Simulation summary

Y2AuZn4Ga3 in P-4m2, tetragonal
functional: r²SCAN
remark: metallic, and in good metals electrons carry most of the heat
bulk over shear modulus: 2.25
longitudinal sound speed: 4.36 km/s
transverse sound speed: 2.30 km/s
mean sound speed: 2.57 km/s
Debye temperature: 291 K
minimum lattice thermal conductivity: 0.72 W/(m K)

Co3MnS4 in P-43m, cubic
functional: r²SCAN
bulk over shear modulus: 1.41
longitudinal sound speed: 4.43 km/s
transverse sound speed: 2.67 km/s
mean sound speed: 2.96 km/s
Debye temperature: 328 K
minimum lattice thermal conductivity: 0.76 W/(m K)

ScPd6Bi in P4/mmm, tetragonal
functional: r²SCAN
remark: metallic, and in good metals electrons carry most of the heat
bulk over shear modulus: 2.65
longitudinal sound speed: 4.49 km/s
transverse sound speed: 2.25 km/s
mean sound speed: 2.52 km/s
Debye temperature: 296 K
minimum lattice thermal conductivity: 0.77 W/(m K)

Ba2AlSbSe5 in Cmc21, orthorhombic
functional: r2SCAN+rVV10
bulk over shear modulus: 2.00
longitudinal sound speed: 3.62 km/s
transverse sound speed: 1.98 km/s
mean sound speed: 2.21 km/s
Debye temperature: 214 K
minimum lattice thermal conductivity: 0.45 W/(m K)

ordered Cd0.25Zn0.75Se in Amm2, orthorhombic
functional: r2SCAN+rVV10
bulk over shear modulus: 2.63
longitudinal sound speed: 4.19 km/s
transverse sound speed: 2.10 km/s
mean sound speed: 2.36 km/s
Debye temperature: 244 K
minimum lattice thermal conductivity: 0.56 W/(m K)

NaYP2S6 in P-1
functional: r²SCAN
bulk over shear modulus: 1.76
longitudinal sound speed: 4.37 km/s
transverse sound speed: 2.49 km/s
mean sound speed: 2.76 km/s
Debye temperature: 291 K
minimum lattice thermal conductivity: 0.65 W/(m K)

NiPt in I4/mmm, tetragonal
functional: r²SCAN
remark: metallic, and in good metals electrons carry most of the heat
bulk over shear modulus: 2.54
longitudinal sound speed: 4.75 km/s
transverse sound speed: 2.41 km/s
mean sound speed: 2.71 km/s
Debye temperature: 341 K
minimum lattice thermal conductivity: 0.96 W/(m K)

MgRh6Cu in C2/m, monoclinic
functional: r²SCAN
remark: metallic, and in good metals electrons carry most of the heat
bulk over shear modulus: 2.18
longitudinal sound speed: 5.78 km/s
transverse sound speed: 3.08 km/s
mean sound speed: 3.44 km/s
Debye temperature: 428 K
minimum lattice thermal conductivity: 1.2 W/(m K)

Ba3MoN4 in Pbca, orthorhombic
functional: r²SCAN
bulk over shear modulus: 2.31
longitudinal sound speed: 3.79 km/s
transverse sound speed: 1.99 km/s
mean sound speed: 2.22 km/s
Debye temperature: 238 K
minimum lattice thermal conductivity: 0.56 W/(m K)

NbV3(PO4)6 in P1
functional: r2SCAN+U
bulk over shear modulus: 1.39
longitudinal sound speed: 6.14 km/s
transverse sound speed: 3.72 km/s
mean sound speed: 4.11 km/s
Debye temperature: 519 K
minimum lattice thermal conductivity: 1.4 W/(m K)

VRuIr2 in P4/mmm
functional: r²SCAN
remark: metallic, and in good metals electrons carry most of the heat
bulk over shear modulus: 1.70
longitudinal sound speed: 6.05 km/s
transverse sound speed: 3.48 km/s
mean sound speed: 3.86 km/s
Debye temperature: 481 K
minimum lattice thermal conductivity: 1.3 W/(m K)

GdReB4 in Pbam
functional: r²SCAN
remark: metallic, and in good metals electrons carry most of the heat
bulk over shear modulus: 1.15
longitudinal sound speed: 7.03 km/s
transverse sound speed: 4.46 km/s
mean sound speed: 4.90 km/s
Debye temperature: 667 K
minimum lattice thermal conductivity: 1.9 W/(m K)